Computed values

Calculations on Cd5 Hg1 O6 (C2/m) with hybrid DFT (HSE06) yield a volume per atom of 13.2 Å³ per atom.
Calculations on Mn3Co3Sb4Te2 (P-3m1) with DFT (r2SCAN) yield a crystal density of 7.37 g/cm3, an E_hull (compound itself excluded from the hull) of 76 meV/atom, an atomization energy per atom of 3.44 eV atom⁻¹ and a N(E_F) of 0.25 per eV per atom.